zinc blende carborundum, carbon divacancy (v_{C}–v_{C}), lowest formation energy configuration for each q
functional: r2SCAN
remark: not checked against measurements
relaxation volume for q = +1, EF at the VBM: -2.6 Å3
Ω_rel for q = +1 with EF at the conduction-band minimum: -3.1 Å3
min. slope of formation energy vs. (001) biaxial tensile strain across orientational variants of the defect, q = +1, EF = VBM: 21 meV/%
largest (most positive) strain derivative of the formation energy among defect orientations, (001) biaxial tension, charge state +1, Fermi level at the valence band maximum: 64 meV/%
dE_f/dε for uniaxial stress ∥ [110] (ε > 0 in tension, q = +1, EF = E_VBM, min. over orientations): -98 meV/%
max. dE_f/dε over orientations (uniaxial stress ∥ [110], tensile ε > 0, q = +1, EF = E_VBM): 166 meV/%

elemental silicon in P6₃/mmc, No. 194, substitutional zirconium atom occupying the silicon site at the (0001) stacking fault of type I3 (T2), net charge 0 e
functional: r2SCAN (VASP)
V_rel (far from the fault): 5.4 Å3

hafnium(IV) oxide in Pca2₁, No. 29, Mg dopant on a Hf site paired with a N dopant on an O site (Mg_{Hf}–N_{O}), lowest formation energy configuration for each q
functional: DD-r2SCAN
remark: not checked against measurements
relaxation volume for q = +2, EF at the VBM: 3.1 Å3
Ω_rel for q = +2 with EF at the conduction-band minimum: 6.7 Å3

wurtzite aluminium nitride in P6₃mc, No. 186, Zr dopant on an Al site paired with a N vacancy defect (Zr_{Al}–v_{N}), lowest formation energy configuration for each q
functional: HSE06
remark: not checked against measurements
relaxation volume for q = -1, EF at the VBM: 7.4 Å3
Ω_rel for q = -1 with EF at the conduction-band minimum: 0.4 Å3
gradient of formation energy against tensile biaxial strain, (001) plane, charge -1, p-type limit (EF at VBM): -256 meV/%
dE_f/dε for uniaxial stress ∥ [100] (ε > 0 in tension, q = -1, EF = E_VBM, min. over orientations): -124 meV/%
max. dE_f/dε over orientations (uniaxial stress ∥ [100], tensile ε > 0, q = -1, EF = E_VBM): -74 meV/%